a single Cu adatom on Ru(0001), unreacted with the surface; r2SCAN+rVV10 (remark: this method missed its lab check; the program warned about an electronic state); energy required to remove the adatom from the surface to vacuum as a free atom 3.64 eV
a single Pd adatom on TiN(111), with a full layer of NH in the places of the next N, unreacted with the surface; DFT (PBEsol) (remark: the same calculation in r2SCAN+rVV10 missed its lab check; an idealized termination); energy required to remove the adatom from the surface to vacuum as a free atom 1.58 eV
adsorbed Cu monomer on ML 1T-SnS2, before reaction with the surface; HSE06+D3(BJ)//r2SCAN+rVV10 (remark: the same calculation in r2SCAN+rVV10 missed its lab check); energy required to remove the adatom from the surface to vacuum as a free atom 2.67 eV
individual Ir adatom on monolayer graphene, before reaction with the surface; r2SCAN+rVV10 (remark: this method missed its lab check); energy required to remove the adatom from the surface to vacuum as a free atom 1.18 eV
one Au atom on the otherwise adsorbate-free, distorted (100) surface of cubic TaN, before reaction with the surface; r2SCAN+rVV10 (remark: this method missed its lab check; the slab's magnetism may be an artefact; a soft, vacancy-free slab, unlike the real crystal); energy required to remove the adatom from the surface to vacuum as a free atom 3.27 eV
single Ir adatom on Si(100)-(2×1), with one OH and one H on each dimer, and every OH on the same side of the row, surface reactions not excluded; DFT (PBEsol) (remark: the same calculation in r2SCAN+rVV10 missed its lab check; an atom lies within the surface; it reacts with the surface, and a lower structure may well be missing); energy required to remove the adatom from the surface to vacuum as a free atom 7.28 eV
single Cu atom adsorbed on monolayer MoTe2, before reaction with the surface; r2SCAN+rVV10 (remark: this method missed its lab check); energy required to remove the adatom from the surface to vacuum as a free atom 1.75 eV
single Mo adatom on hydroxylated monoclinic HfO2(-111), with 2.3 terminal OH and 2.3 bridging OH per nm², before reaction with the surface; rev-vdW-DF2 (remark: the same calculation in r2SCAN+rVV10 missed its lab check); energy required to remove the adatom from the surface to vacuum as a free atom 1.81 eV